crystal  symmetry  case  functional  remark  result
CaCoF$_4$  I4$_1$/a  (101) surface, 9.4 Å film  HSE06 hybrid DFT  -  calculated band gap 5.16 eV
Hf$_5$Mo$_5$Ge$_6$  P321  -  OFR2  -  density of states within about 0.4 eV of the Fermi level 0.663 states/eV per atom
Fe4Co5Ni7  P2/m  neutral Fe vacancy (site 3 of 4), 32-atom cell  HISS  -  density of states within about 0.4 eV of the Fermi level 0.188 states/eV per atom; spin polarisation near the Fermi level 8.17 %; net spin moment of the cell 54.28 μB; largest spin moment on one atom 3.453 μB
CoCu$_2$Al$_3$  P3m1  (11$\bar{2}$0) surface, 4.1 Å film  vdW-DF-cx  doubtful  net moment 0.21 μB per atom
K2TlVSe4  I-42m  (001) surface, 19.1 Å film  HSE06 hybrid DFT  -  calculated smallest direct gap 1.869 eV
ZrNbCGe  P$\bar{3}$m1  -  HSE03  -  density of states within about 0.4 eV of the Fermi level 0.334 states/eV per atom
CaCo$_2$P$_2$  P3$_2$21  Rh$_{\mathrm{Co}}$ center (site 2 of 2), 1 in 12  DFT (PBEsol)  -  substitution energy -0.17 eV
KAuCdS2  P2/c  (010) surface, 16.0 Å film  r2SCAN meta-GGA  -  electron affinity 2.66 eV
CaBiO3  P21/c  (010) surface, 9.0 Å film  HSE06 hybrid DFT  -  electron affinity 4.01 eV
RbLiZnO$_2$  C2/m  (110) surface, 12.7 Å film  HSE06 hybrid DFT  -  mean distance to the nearest neighbour 2.042 Å; distance between the film's outermost nuclei 12.74 Å; shortest distance between two atoms 1.739 Å
In$_5$AlAs$_4$Sb$_2$  P1  Sn$_{\mathrm{Sb}}$ center (next to 1 Al and 3 In), 1 in 4  PET-OMat-S (machine-learned potential)  -  substitution energy 0.74 eV
Cd$_2$Cu$_3$Ga  P6$_3$/mmc  -  DFT (PBEsol)  -  volume 14.6 Å³ per atom
HfZr$_2$TaSe$_8$  P2/m  neutral Va$_{\mathrm{Zr}}$ center (site 1 of 2), 24-atom cell, from the pure elements  r2SCAN meta-GGA  doubtful: it includes the strain energy of another functional's geometry  defect formation energy 7.48 eV
BeGeAs$_2$  I$\bar{4}$2d  -  r2SCAN meta-GGA  -  energy of formation -0.25 eV per atom
Mg$_2$ZrO$_4$  C2/m  (010) surface, 6.6 Å film  HISS+SOC  -  calculated band gap 5.21 eV
BaAs  P$\bar{6}$2m  -  r2SCAN meta-GGA  -  volume 36.3 Å³ per atom
TiVO$_4$  C222$_1$  (110) surface, 4.6 Å film  r2SCAN meta-GGA  -  ionization potential 5.99 eV
Y$_3$PdAl$_5$  P31m  neutral Va$_{\mathrm{Al}}$ center (6-fold site), 27-atom cell, from the pure elements  DFT-LDA  doubtful: it includes the strain energy of another functional's geometry  defect formation energy 2.59 eV
Fe6Co4PtNi  Amm2  -  r2SCAN meta-GGA  -  density of states within about 0.4 eV of the Fermi level 0.631 states/eV per atom; spin polarisation near the Fermi level -60.22 %; largest spin moment on one atom 2.997 μB
VO$_2$(R)  -  (101) surface, 9.5 Å film  r2SCAN meta-GGA  -  density of states within about 0.2 eV of the Fermi level 0.271 states/eV per atom; spin polarisation near the Fermi level 100 %; largest spin moment on one atom 1.291 μB
cubic perovskite CsCdF3  -  point defect Mg_Cd, 1 of 7 replaced  DFT-LDA  -  calculated widest gap near the Fermi level 3.318 eV; calculated gap between filled and empty levels 3.318 eV
Ba$_5$Se$_4$Te  Immm  (100) surface, 9.4 Å film  HSE06 hybrid DFT  -  ionization potential 4.45 eV
Y$_6$ZnGeN$_8$  P$\bar{4}$2m  Al$_{\mathrm{Ge}}$ center, 1 in 4  r2SCAN meta-GGA  -  substitution energy -1.15 eV
La$_3$Ag$_5$Zn$_6$  C2/m  neutral Va$_{\mathrm{Zn}}$ center (6-fold site), 28-atom cell, from the pure elements  HSE06 hybrid DFT  doubtful: it includes the strain energy of another functional's geometry  defect formation energy 0.81 eV